Computed values

gaseous GaFBr2, name: dibromofluorogallium; ωB97M-V//ωB97X-D3(BJ); vertical ionization energy 11.29 eV
Hf₀.₅Zr₀.₅O₂ with the monoclinic P21/c structure, Y acceptors on 6.25% of the cation sublattice, O-site vacancies (1.56%) providing charge compensation, lattice-matched to the polar phase's (111) plane under +2% biaxial strain, own minimum-energy orientation, cation disorder from a single Hf₁₅Zr₁₅Y₂O₆₃ SQS; r²SCAN+rVV10; effective coordination number of Y 6.8; mean bond length of Y 2.263 Å; effective coordination number of Hf 6.6; mean bond length of Hf 2.121 Å; effective coordination number of Zr 6.6; mean bond length of Zr 2.135 Å
solid Cu(C5H2F7N2)2 (C5H2F7N2 has SMILES N=C(C(F)=C([NH-])C(F)(F)F)C(F)(F)F), crystalline molecular solid, P21/c symmetry, primitive-cell Z = 4; rev-vdW-DF2 (remark: this method missed its lab check on differences between like compounds; this functional's sublimation energies depend on the pseudopotentials); static sublimation energy (no vibrations) 116.7 kJ/mol; sublimation enthalpy at 298 K (estimated as the static energy minus 2RT) 111.8 kJ/mol; energy to separate the crystal into unrelaxed molecules 126.7 kJ/mol; energy change of a free molecule on relaxing from its shape in the crystal -9.9 kJ/mol
Cu(111) + adatom, reaction Cu* + 2 HCl(g) + 2 PMe3(g) → CuCl2(PMe3)2(g) + H2(g) at the added Cu atom (originally bonded to 3 Cu), in-plane supercell area: 1.37 nm2; rev-vdW-DF2//r²SCAN+rVV10 (remark: not checked against measurements); overall reaction energy per atom removed -2.14 eV
the aqueous cleavage of the Si-Ge bond of Si(GeH3)(OH)2-GeH3 (a cluster model of SiGe) by water (helped by F⁻), 3 further explicit waters, etchant at 1 mol/L, direct path with no adduct; PBE0-D3(BJ)/SMD//B3LYP-D4 (remark: this method missed its lab check; ωB97M-V's barriers for Ge and SiGe are far above those from measured etch rates); Gibbs energy barrier at 25 °C (largest rise from the reactants or any minimum reached first) 62.4 kJ/mol; log10 of the Eyring rate per bond in s⁻¹ (25 °C, 1 mol/L of etchant) 1.9
Mo₂CoB₂ (Immm), monocrystalline with (001) top facet, current flow in the plane of that facet and normal to [100], zero surface specularity; r²SCAN + a Boltzmann size-effect model (remark: not checked against measurements; its bulk resistivity comes from a calculation that missed its lab check); square-wire resistivity at 295 K (5 nm wide) 29.7 μΩ cm; square-wire resistivity at 295 K (10 nm wide) 22.5 μΩ cm; square-wire resistivity at 295 K (20 nm wide) 19.0 μΩ cm
underdense amorphous InGaZnO₄ of density 5.53 g/cm³, O atom (neighbours Zn at 1.88 Å (which has 3 O), Ga at 1.89 Å (4 O), Zn at 2.07 Å (4 O), Zn at 2.09 Å (4 O); 2.21 Å from the defect) at an O vacancy (charge +2; the missing O was bonded to 2 Ga and 3 Zn; nearest metals Zn at 2.1 Å, Ga at 2.2 Å, Zn at 2.4 Å, Zn at 2.4 Å and Ga at 2.8 Å); r²SCAN ΔSCF (remark: not checked against measurements; a learned potential made the glass; includes a lasting rearrangement of the glass; without the cell's charged background, about 0.2 eV higher per unit of positive charge); core-level O 1s binding-energy shift (relative to its element's mean in the defect-free film) 1.09 eV
Si (elemental silicon), Ge–Bi complex (Ge_Si–Bi_Si), charge +1, atom: Si with 3 Si at 2.34 Å and 1 Bi at 2.62 Å, 2.6 Å from the defect; PBEsol ΔSCF on r²SCAN geometries (remark: such values missed their lab check; one k-point can split like atoms by about 0.3 eV; the frozen core may make Si's shifts 10 to 20% too large); core-level Si 2p binding-energy shift (relative to the perfect crystal) 0.46 eV
vacancy-compensated Ca-doped Pca2₁ ZrO₂, Ca on 3.12% of cation sites and vacancies on 1.56% of O sites, biaxially strained (+1%) (111) film, one Zr₃₁CaO₆₃ special quasi-random supercell, monodomain state, direction 1 the long axis and direction 3 the polar axis, with P measured from fluorite; DFT-LDA (remark: not checked against measurements); piezoelectric constant d33,f of a clamped film (along its normal) -0.51 pm/V
Si-terminated tetragonal WSi₂(112) with subsurface interstitial O, 1.2 O nm⁻², minimum-energy subsurface site no deeper than 2.15 Å; rev-vdW-DF2 (remark: a host atom moved far off its site); largest displacement of a host atom 1.24 Å; strain energy of the host lattice 1.99 eV
gas-phase ion-pair formation e⁻ + CF3CH=CF2 → CF3CHCF⁺ (rearranged) + F⁻ + e⁻, parent molecule: 1,1,3,3,3-pentafluoropropene; CCSD(T)//ωB97X-D3(BJ) (remark: not checked against measurements); thermochemical threshold energy at 0 K 9.21 eV
borophosphosilicate glass with three B and two P to 14 Si (modelled as Si28B6P4O75), reaction P=O + NH3 → P(NH2)-OH of one molecule with one P=O bond, at one 1.45 Å bond picked for a low transition state, with the attacked P bonded to O at 1.45, O at 1.56, O at 1.57 and O at 1.58 Å, and the double bond's O to P at 1.45 Å, the 2nd of 2 such, at the transition state; r²SCAN+rVV10 (remark: the glass is a bond-switching model); imaginary wavenumber with the rest of the glass held still 1300 cm-1; distance from the attacked P to the double bond's O 1.55 Å; distance from the attacked P to the molecule's N 1.90 Å; distance from the molecule's N to the transferred H 1.31 Å; distance from the double bond's O to the transferred H 1.22 Å